First-principles data

aqueous reaction with reactants H2O and SiH(OSiH3)3 and products SiH3(OH) and SiH(OH)(OSiH3)2, 1 mol dm⁻³ in pure water, undissociated forms, no explicit solvent by PBE0-D3(BJ)/SMD//B3LYP-D4 (remark: checked against only a few measurements) → free-energy change ΔG from reactants to products at 25 °C 8.2 kJ mol⁻¹
bare monoclinic HfO2(-111), ordered monolayer of the amine C12H27N (R-NH2 → RNH2*, R = dodecyl), 4.58 molecules per nm², 2 per cell by optB88-vdW on rev-vdW-DF2 geometries (remark: this kind of calculation missed its lab check; such changes were mostly too negative) → coating-induced vacuum level shift without band bending -2.73 eV